Mg2GeHfO6 (No. 146)
functional: DFT-PBE
remark: doubtful
harmonic mean of the directional hole effective masses: 1.692 m₀

Cd2HgCl6 (Immm)
functional: optB86b-vdW
remark: doubtful
harmonic mean of the directional hole effective masses: 1.331 m₀

Si2N2O (No. 36)
functional: DFT-PBE
harmonic mean of the directional hole effective masses: 2.304 m₀

AsNbO4 (No. 33)
functional: revPBE
remark: doubtful
harmonic mean of the directional hole effective masses: 2.716 m₀

NbAlO4 (No. 119)
functional: DFT-PBE
remark: doubtful
harmonic mean of the directional hole effective masses: 3.024 m₀

SnGeSi2O8 (No. 47), +1.5% axial strain in the [010] direction
functional: revPBE+D3(BJ)
harmonic mean of the directional hole effective masses: 1.502 m₀

rutile TiO2, (001)-plane biaxial strain: -3%
functional: DFT-PBEsol
harmonic mean of the directional hole effective masses: 1.841 m₀
lab value: unstrained TiO2 (anatase, I41/amd): hole mass 0.8 m_e (298 K)

AlGa2N3 (No. 156)
functional: DFT (LDA)
harmonic mean of the directional hole effective masses: 0.450 m₀

Al2BN3 (No. 156)
functional: DFT-r2SCAN
harmonic mean of the directional hole effective masses: 0.791 m₀

TiSiO4 (No. 3), +3% shear deformation between [100] and [001]
functional: DFT-PBEsol
remark: doubtful
harmonic mean of the directional hole effective masses: 2.764 m₀

Cd2HgZnS4 (P3m1), -0.8% biaxial strain in the (0001) plane
functional: DFT-r2SCAN
harmonic mean of the directional hole effective masses: 0.353 m₀
strain energy Es: 1.061 meV/atom
direction-averaged in-plane stress σip (positive for tension): -0.756 GPa

Zr2SrBaO6 (No. 160)
functional: revTPSS
harmonic mean of the directional hole effective masses: 1.227 m₀